rhombohedral PbZrSr2O6 (space group R3) / PBEsol / calculated smallest valence-to-conduction band gap at the same k-point: 2.556 eV
LaPtSbO6 (space group P312) / B3LYP / calculated smallest valence-to-conduction band gap at the same k-point: 4.603 eV
trigonal InScSe2 (space group P-3m1), on the lattice of ScInTe2 / SCAN / calculated smallest valence-to-conduction band gap at the same k-point: 1.512 eV
trigonal Al3GaB2N6 (space group P3m1), at 10 GPa / GW (G0W0 from PBE) / calculated smallest valence-to-conduction band gap at the same k-point: 5.381 eV
orthorhombic CH3SiNO (space group Pnma) / HSE06+D3(BJ) / calculated smallest valence-to-conduction band gap at the same k-point: 7.190 eV
orthorhombic AuNa4H3 (space group Fmmm) / HSE06 / calculated smallest valence-to-conduction band gap at the same k-point: 1.761 eV
rocksalt gallium nitride, +1.5% biaxial strain in the (110) plane, other dimensions held / HSE06 / calculated smallest valence-to-conduction band gap at the same k-point: 3.728 eV / strain energy Es: 7.967 meV/atom / ⟨σ∥⟩ (tension positive): 8.868 GPa [observed: unstrained GaN (P63mc): band gap = 3.39 eV (300 K)]
monoclinic Sn2H2Cl4 (space group P2_1/c) / GW (G0W0 from r2SCAN) / calculated smallest valence-to-conduction band gap at the same k-point: 5.610 eV
rhombohedral In2SSe2 (space group R3m), on the lattice of Sb2SSe2 / HSE06+D3(BJ) / calculated smallest valence-to-conduction band gap at the same k-point: 1.314 eV
MgSnO2 (space group Pmn21), on the lattice of CdSnO2 / PBEsol+D3 / calculated smallest valence-to-conduction band gap at the same k-point: 2.156 eV
trigonal BiMg6Ca3Sb2As3 (space group P31m) / PBEsol / calculated smallest valence-to-conduction band gap at the same k-point: 0.876 eV
trigonal Zn4SSe3 (space group P3m1) / HSE03 / calculated smallest valence-to-conduction band gap at the same k-point: 2.398 eV